DFT results

tBuOH adsorbed on amorphous HfO2 with 6.7 OH per nm², coverage 0.84 per nm², intact by RPBE-D3//r2SCAN+rVV10 (remark: not checked against measurements; one small patch, and a learned potential made the glass) => adsorption energy E_ads (negative = exothermic) -1.02 eV